PBE0 run on HfZrO4 (Cmmm) finished: theoretical energy gap = 6.14 eV
r2SCAN meta-GGA run on VMg₂O₃ (I4/mmm) finished: volume per atom = 9.6 A^3/atom